First-principles data

compound & symmetry & case & theory & remark & E$_f$ [eV per atom] \\
\hline
Li2PbNb2O7 & I4/mmm & - & MACE-MPA-0 (machine-learned potential) & - & -2.40 \\
ordered Ge$_{0.5}$Si$_{2.5}$N$_4$ & I$\bar{4}$ & - & PET-MAD-S 1.6 (machine-learned potential) & - & -1.03 \\
Co$_3$In$_2$Te$_2$ & R$\bar{3}$m & ferromagnetic order & DFT-PBEsol & - & 0.03 \\
W$_2$SSe$_2$Te & Cm & - & r²SCAN+D3(BJ) & - & -0.55 \\
InGe$_2$TaTe$_8$ & Cm & - & optB88-vdW & doubtful: it includes the strain energy of another functional's geometry & -0.10 \\
Pt$_2$NCl & P4$_2$ & - & DFT-PBE & - & 0.38 \\
BaNbS$_3$ & P6$_3$/mmc & - & PET-OMat-S (machine-learned potential) & - & -1.47 \\
ScZnGe & P-62m & - & rSCAN & - & -0.57 \\
Sc$_2$CuGa$_8$ & P4/mmm & - & DFT-PBE & - & -0.36 \\
BiAlSe$_3$ & R$\bar{3}$c & - & DFT-PBEsol & - & -0.41 \\
Co2Ni & P-3m1 & - & rSCAN & doubtful: it includes the strain energy of another functional's geometry & 0.00 \\
InGaAlP3 & P3m1 & - & PET-MAD-S 1.6+D3(BJ) (machine-learned potential) & - & -0.50 \\